Crystal, Symmetry, System, Functional, Average volume per atom [Å³ per atom]
tetragonal CaFeSb2, "P4/nmm, No. 129", external pressure of 3 GPa, PET-OMat-S (machine-learned potential), 22.4